DFT (r2SCAN) gives SnCdS2 (P4/mmm) a volume of 22 Å³/atom.

DFT (r2SCAN) gives CdZnGe2Bi4 (I-4) ((001)-plane biaxial strain: -3%) a volume of 32 Å³/atom.

rSCAN predicts that Ge2C (I-4m2) has a volume of 15 Å³/atom.

DFT (PBEsol) predicts that NiEuGe3 (I4mm) has a volume of 18 Å³/atom.

r2SCAN+SOC predicts that V4NbTi (F-43m) has a volume of 15 Å³/atom.

DFT (r2SCAN) predicts that ScY2Mg3 (P4/mmm) has a volume of 26 Å³/atom.

DFT (PBEsol) gives VTi2C2Si (P63mc) a volume of 11 Å³/atom.

HISS predicts that FeNb2Ta2 (I4/mmm) has a volume of 17 Å³/atom.